An In atom (neighbours O at 2.06, 2.11, 2.21, 2.30, 2.33 and 2.34 Å; nearest metal Ga at 3.10 Å; 2.89 Å from the defect) at interstitial H (charge 0; as H on metal; nearest metals Zn at 1.7 Å, Ga at 2.1 Å, Ga at 2.6 Å, In at 2.9 Å and In at 3.3 Å) in a-InGaZnO4 (cooling rate 3 K/ps) was studied in r²SCAN (remark: a learned potential made the glass; the structure isn't a minimum in HSE06; this form is never the stable one in HSE06), where its net s spin on the atom (in its PAW sphere) equals -0.002 electrons, its net p spin on the atom (in its PAW sphere) equals -0.002 electrons and its net d spin on the atom (in its PAW sphere) equals -0.001 electrons.